Simulation summary

Q: What does HSE12s give for hcp ruthenium metal?
A: The DOS within ~0.2 eV of E_F is 0.625 states/eV per atom and the mean Fermi velocity ⟨v_F⟩ is 8.899 10⁵ m/s.